First-principles data

Task: estimate the the learned potential PET-OMATPES (at r2SCAN+U's structures) result for kamiokite (Fe₂Mo₃O₈).
Answer: energy above the convex hull of other compositions from a machine-learning potential -128 meV per atom and machine-learned force field (MLFF) pressure in the DFT-optimised unit cell -2.9 GPa